Calculated properties

## CoSi2(111) terminating in a Si-Co-Si sandwich layer, without adsorbates, RuO4 adsorbed, surface cell area 1.10 nm²
RPBE//r2SCAN+rVV10 results
remark: not checked against measurements
adsorption energy of the intact molecule, negative when bound: -3.58 eV

## methylated amorphous SiO2 (a model of SiOCH), with 2.8 Si-CH3 and 1.4 OH per nm², carrying the product of O-H* + MoCp2H2 → O-MoH2(C5H5)* + CpH, H2 adsorbed, surface cell area 1.45 nm²
optB88-vdW//r2SCAN+rVV10 results
remark: not checked against measurements; one patch of a glass that a learned potential made; the slab may have a lower form
adsorption energy of the intact molecule, negative when bound: -0.24 eV

## bare W(110), MoCl5 adsorbed on a full inhibitor layer of 1-octanethiol (bound by OctSH → C8H17S* + ½ H2; 6.1 per nm²), 1.48 nm² cell
optB88-vdW//r2SCAN+rVV10 results
remark: not checked against measurements; the adsorbed precursor is ionized, so this holds only at about one per cell
adsorption energy of the intact molecule, negative when bound: -0.94 eV

## clean Ru(0001) surface, TaCl5 adsorbed on a full inhibitor layer of butanethiol (bound by BuSH → C4H9S* + ½ H2; 5.7 per nm²), surface cell area 1.57 nm²
rev-vdW-DF2//r2SCAN+rVV10 results
remark: not checked against measurements
adsorption energy of the intact molecule, negative when bound: -0.59 eV

## clean Mo(110) surface, (tert-butylimido)tris(dimethylamido)tantalum adsorbed on a full inhibitor layer of aniline (bound by aniline → C6H6N* + ½ H2; 2.6 per nm²), surface cell area 1.54 nm²
r2SCAN+rVV10 results
remark: not checked against measurements
adsorption energy of the intact molecule, negative when bound: -0.95 eV

## clean Cu(110) surface, MoO2Cl2 adsorbed on a full inhibitor layer of aniline (bound by aniline → C6H6N* + ½ H2; 3.7 per nm²), surface cell area 1.08 nm²
r2SCAN+rVV10 results
remark: not checked against measurements; it binds more strongly between the inhibitors
adsorption energy of the intact molecule, negative when bound: -0.77 eV

## model ruthenium native oxide, disordered RuO2 on Ru(0001), OH density 3.8 per nm², tetrakis(dimethylamido)hafnium adsorbed on a full inhibitor layer of acetylacetone (enol) (bound by Hacac + OH* → C5H7O2* + H2O; 2.5 per nm²), less one molecule per cell,, surface cell area 1.57 nm²
optB88-vdW//r2SCAN+rVV10 results
remark: not checked against measurements; its electronic state is in doubt; one patch of a glass that a learned potential made
adsorption energy of the intact molecule, negative when bound: -1.77 eV

## hydroxylated hexagonal La2O3(0001), with 10.0 OH per nm², MoCl5 adsorbed on a full inhibitor layer of aniline (bound by aniline + OH* → C6H6N* + H2O; 3.3 per nm²), less one molecule per cell,, 1.20 nm² cell
rev-vdW-DF2//r2SCAN+rVV10 results
remark: not checked against measurements; the adsorbed precursor is ionized, so this holds only at about one per cell; the slab has a lower form; the surface has many forms, and lower ones may exist
adsorption energy of the intact molecule, negative when bound: -1.06 eV

## amorphous TiO2 with 4.1 OH per nm², carrying the product of O-H* + Ru(acac)3 → O-Ru(acac)2* + Hacac, H2 adsorbed, 1.46 nm² cell
optB88-vdW//r2SCAN+rVV10 results
remark: not checked against measurements; one patch of a glass that a learned potential made; the precursor's own reaction is doubtful
adsorption energy of the intact molecule, negative when bound: -0.13 eV

## bare TiN(100), (ethylcyclopentadienyl)(pyrrolyl)ruthenium adsorbed on a full inhibitor layer of acetic acid (bound by AcOH → C2H3O2* + ½ H2; 5.6 per nm²), less one molecule per cell,, 1.78 nm² cell
optB88-vdW//r2SCAN+rVV10 results
remark: not checked against measurements; its electronic state is in doubt
adsorption energy of the intact molecule, negative when bound: -1.47 eV

## amorphous Al2O3 with 7.2 OH per nm², MoCl5 adsorbed on a full inhibitor layer of benzoic acid (bound by PhCOOH + OH* → C7H5O2* + H2O; 4.5 per nm²), less one molecule per cell,, 1.11 nm² cell
r2SCAN+rVV10 results
remark: not checked against measurements; one patch of a glass that a learned potential made; the slab has a lower form
adsorption energy of the intact molecule, negative when bound: -0.77 eV

## Mo native oxide, modeled as a-MoO3 with 4.1 OH/nm², tricarbonyl(trimethylenemethane)ruthenium adsorbed on a full inhibitor layer of pyridine (bound by pyridine → C5H4N* + H*; 2.0 per nm²), less one molecule per cell,, surface cell area 1.46 nm²
r2SCAN+rVV10 results
remark: not checked against measurements; one patch of a glass that a learned potential made
adsorption energy of the intact molecule, negative when bound: -0.80 eV

## amorphous HfO2 with 6.7 OH per nm², trimethylindium adsorbed on a full inhibitor layer of butanethiol (bound by BuSH + OH* → C4H9S* + H2O; 3.3 per nm²), 1.19 nm² cell
ωB97M-V//r2SCAN+rVV10 results
remark: not checked against measurements; one patch of a glass that a learned potential made
adsorption energy of the intact molecule, negative when bound: -0.94 eV

## clean Pt(111) surface, H2O adsorbed on a full inhibitor layer of trimethoxy(propyl)silane (bound by Si(nPr)(OMe)3 → SiC6H15O3* + ½ H2; 1.8 per nm²), surface cell area 1.67 nm²
optB88-vdW//r2SCAN+rVV10 results
remark: r2SCAN+rVV10 missed its lab check on layers' densities and losses
adsorption energy of the intact molecule, negative when bound: -0.53 eV

## amorphous Si3N4 with 4.3 NH2 and 4.3 NH per nm², tetrakis(dimethylamido)hafnium adsorbed on a full inhibitor layer of benzoic acid (bound by PhCOOH + NH2* → C7H5O2* + NH3; 4.3 per nm²), 1.16 nm² cell
optB88-vdW//r2SCAN+rVV10 results
remark: not checked against measurements; one patch of a glass that a learned potential made; the slab has a lower form
adsorption energy of the intact molecule, negative when bound: -1.00 eV

## clean Rh(111) surface, tetrakis(dimethylamido)hafnium adsorbed on a full inhibitor layer of butanethiol (bound by BuSH → C4H9S* + ½ H2; 7.0 per nm²), less one molecule per cell,, surface cell area 0.99 nm²
r2SCAN+rVV10 results
remark: not checked against measurements; r2SCAN+rVV10's magnetism here may be an artefact; the reference layer relaxed to a lower form
adsorption energy of the intact molecule, negative when bound: -0.64 eV

## clean Co(0001) surface, bis(cyclopentadienyl)cobalt adsorbed on a full inhibitor layer of acetic acid (bound by AcOH → C2H3O2* + ½ H2; 6.8 per nm²), less one molecule per cell,, surface cell area 1.47 nm²
r2SCAN+rVV10 results
remark: not checked against measurements; its electronic state is in doubt; the inhibitors move aside, over an unknown barrier
adsorption energy of the intact molecule, negative when bound: -0.52 eV